Compound & System & Method & Remark & Nuclear quadrupole coupling constant C_Q of ¹⁷O [MHz] \\
\hline
InGaZnO$_4$ in the amorphous state & O atom (bonded to 1 In, 1 Ga and 2 Zn at 1.86 to 2.38 Å), quenched, defect-free, sample ID 7 & HSE06 on r²SCAN geometries & such values missed their lab check; a learned potential made the glass & 3.98 \\